{"compound": "gamma''-NbNi3(110) slab", "system": "NM calculation", "method": "r²SCAN+rVV10", "surface energy [J/m2]": 3.15}
{"compound": "Ba2PtAg(311) slab", "space_group": "Fm-3m, cubic", "method": "r2SCAN", "remark": "perhaps lowered by a distortion", "surface energy [J/m2]": 0.51}
{"compound": "LiCuSb", "space_group": "F-43m", "system": "(110) surface", "method": "r2SCAN", "surface energy [J/m2]": 0.82}
{"compound": "PtHg2", "space_group": "P4/mmm", "system": "(110) surface", "method": "PBE", "surface energy [J/m2]": 0.59}
{"compound": "DyBi3O6(10-11) slab", "space_group": "R-3, rhombohedral", "method": "r2SCAN", "surface energy [J/m2]": 0.45}
{"compound": "Ra2RuH6(10-11) slab", "space_group": "P63mc, hexagonal", "method": "r²SCAN+rVV10", "surface energy [J/m2]": 0.79}
{"compound": "layered LiCoO2", "space_group": "R-3m", "system": "(10-11) surface, no spin", "method": "r2SCAN", "surface energy [J/m2]": 1.99}
{"compound": "Ir2AlSi(331) slab", "space_group": "Fm-3m, cubic", "method": "r2SCAN", "surface energy [J/m2]": 0.66}
{"compound": "BaY2NiO5(101) slab", "space_group": "P4/mbm, tetragonal", "system": "NM calculation", "method": "r2SCAN", "surface energy [J/m2]": 1.36}
{"compound": "CsLaOs4P4(001) slab", "space_group": "P4/mmm, tetragonal", "system": "different surface termination", "method": "PBE", "surface energy [J/m2]": 0.47}
{"compound": "antifluorite Rb2O(110) slab", "space_group": "Fm-3m, cubic", "method": "r²SCAN+rVV10", "surface energy [J/m2]": 0.39}
{"compound": "Zr2GaAl2Sn(001) slab", "space_group": "Pmma, orthorhombic", "method": "r2SCAN", "surface energy [J/m2]": 0.92}
{"compound": "NiO2(0001) slab", "space_group": "P-3m1, trigonal", "system": "NM calculation", "method": "PBE", "surface energy [J/m2]": 0.01}
{"compound": "CaCuN(001) slab", "space_group": "P42/mmc, tetragonal", "method": "r²SCAN+rVV10", "surface energy [J/m2]": 1.50}
{"compound": "zinc-blende GaAs(110) slab", "space_group": "F-43m, cubic", "method": "r²SCAN+rVV10", "surface energy [J/m2]": 0.86, "lab value": "surface energy 0.86 J/m² (zinc-blende, (110) face)"}
{"compound": "BaPd3(110) slab", "space_group": "Pm-3m, cubic", "method": "PBE", "remark": "perhaps lowered by a distortion", "surface energy [J/m2]": 0.34}
{"compound": "RaBeSe2(110) slab", "space_group": "C2/m, monoclinic", "method": "r²SCAN+rVV10", "remark": "perhaps lowered by a distortion", "surface energy [J/m2]": 0.40}
{"compound": "GeNF(11-23) slab", "space_group": "R-3m, rhombohedral", "method": "r²SCAN+D4", "surface energy [J/m2]": 0.13}
{"compound": "MAX-phase Ti2GaN(10-13) slab", "method": "r2SCAN", "surface energy [J/m2]": 2.12}
{"compound": "Na2PtO2(001) slab", "space_group": "Immm, orthorhombic", "method": "r2SCAN", "surface energy [J/m2]": 0.84}
{"compound": "CsY2Pb2(001) slab", "space_group": "I4/mmm, tetragonal", "method": "PBE", "surface energy [J/m2]": 0.13}
{"compound": "ThAu2In", "space_group": "Fm-3m", "system": "(110) surface", "method": "PBE", "surface energy [J/m2]": 0.92}
{"compound": "B2 HfIr(110) slab", "space_group": "Pm-3m, cubic", "method": "PBE", "surface energy [J/m2]": 1.38}
{"compound": "PdCd(100) slab", "space_group": "P4/mmm, tetragonal", "method": "PBE", "surface energy [J/m2]": 1.10}
{"compound": "HoCuSi(10-12) slab", "space_group": "P63/mmc, hexagonal", "method": "r2SCAN", "surface energy [J/m2]": 1.41}
{"compound": "Zr3S4(001) slab", "space_group": "I4/mmm, tetragonal", "method": "r²SCAN+rVV10", "surface energy [J/m2]": 0.85}
{"compound": "Rb2Zn3O4(20-1) slab", "space_group": "C2/c, monoclinic", "method": "r²SCAN+rVV10", "surface energy [J/m2]": 0.74}
{"compound": "BaIr2SiP", "space_group": "I4mm", "system": "(001) surface, another cut", "method": "r2SCAN", "surface energy [J/m2]": 0.90}
{"compound": "AgTi2TaS6(0001) slab", "space_group": "P-31m, trigonal", "method": "r²SCAN+rVV10", "surface energy [J/m2]": 0.47}
{"compound": "KIr3B2(11-20) slab", "space_group": "P6/mmm, hexagonal", "method": "r2SCAN", "surface energy [J/m2]": 1.70}
{"compound": "ReRh(001) slab", "space_group": "Pmma, orthorhombic", "method": "r2SCAN", "surface energy [J/m2]": 2.81}
{"compound": "SrAgAs", "space_group": "P63/mmc", "system": "(0001) surface", "method": "r²SCAN+rVV10", "surface energy [J/m2]": 1.07}